{"compound": "AuCs2Br", "space_group": "Fm-3m", "method": "DFT-PBEsol", "remark": "without LO-TO splitting", "highest zone-center phonon [cm⁻¹]": 73}
{"compound": "NbTa2Se6H3", "space_group": "Cm", "method": "DFT (LDA)", "remark": "doubtful", "electron effective mass [electron masses]": 0.56}
{"compound": "RuRhZnSn", "space_group": "F-43m", "method": "DFT-PBEsol", "remark": "doubtful: differences from other cells or methods may come from unequal k-meshes, smearings or other settings; without LO-TO splitting", "highest zone-center phonon [cm⁻¹]": 211}
{"compound": "ordered Sn0.125Ge0.75Si0.125", "space_group": "P3m1", "method": "DFT (r2SCAN)", "lattice constant a [Å]": 4.062, "lattice constant c [Å]": 13.38, "density [g/cm³]": 5.062, "mean distance to the nearest neighbour [Å]": 2.472}
{"compound": "CoPt2", "space_group": "C2/m", "method": "DFT-PBEsol", "magnetic moment [μB per atom]": 0.86}
{"compound": "Y2PtAu", "space_group": "P4/mmm", "method": "PET-OMat-S (machine-learned potential)", "formation energy [eV per atom]": -1.04}
{"compound": "HfTi2SiC4", "space_group": "P3m1", "system": "+1.6% biaxial strain in the (0001) plane, other dimensions held", "method": "PET-OMat-S+D3(BJ) (machine-learned potential)", "energy relative to the unstrained cell [meV/atom]": 7.467, "mean in-plane stress, positive in tension [GPa]": 5.725}
{"compound": "In2Al2N2PAs", "space_group": "Pmm2", "method": "DFT (r2SCAN)", "density [g/cm³]": 4.880, "mean distance to the nearest neighbour [Å]": 2.143, "lattice constant a [Å]": 3.826, "lattice constant b [Å]": 7.103, "lattice constant c [Å]": 5.227, "mean distance from In to its 2 nearest neighbours [Å]": 2.248}
{"compound": "silver aluminium sulfide", "space_group": "R3m", "method": "WC", "energy relative to the I-42d structure [meV/atom]": 45.95}
{"compound": "lithium nitride", "space_group": "Pm-3m", "system": "uniaxial [001] strain of -2%", "method": "DD-r2SCANH", "calculated smallest direct gap [eV]": 3.174}
{"compound": "ordered BaZnSi0.5Sn0.5", "space_group": "P-6m2", "method": "DFT-PBEsol", "remark": "without LO-TO splitting", "highest zone-center phonon [cm⁻¹]": 230}
{"compound": "MgAg2SnSe4", "space_group": "P-42m", "method": "hybrid DFT (HSE06)", "calculated smallest direct gap [eV]": 0.981}